We ran r2SCAN on MgBe3O4 (space group P-43m, No. 215) (temperature: 300, grain: 20) and found that its highest principal lattice thermal conductivity (LTC) at 300 K from an r2SCAN phonon BTE calculation is 48.37 W/m-K, its isotopically pure average lattice thermal conductivity at 300 K (r2SCAN, BTE) is 49.53 W/m-K, its 4-phonon to total scattering rate ratio for heat-carrying modes (phonon BTE, r2SCAN, 300 K) is 3.1 %, its thermal-conductivity-weighted median phonon mean free path at 300 K from r2SCAN BTE calculations is 50.6 nm, its phononic thermal conductivity κph parallel to the crystallographic a axis at 300 K from the BTE at the r2SCAN level is 48.37 W/m-K and its phonon thermal conductivity along b at 300 K from r²SCAN Boltzmann transport calculations is 48.37 W/m-K.
When a LiCaO(0 0 1) slab (space group P4/nmm, No. 129) is calculated with r2SCAN, the surface energy σ is 0.53 J/m2.
We ran r²SCAN+U on Ni7GeO12 (space group C2) and found that its shear elastic modulus is 84 GPa and its Young's modulus (Y) is 213 GPa.
When Ti2CoRu2IrAl2 (space group R3m, No. 160) is calculated with PBEsol, the shear elastic modulus is 134 GPa and the Young's modulus (Y) is 337 GPa.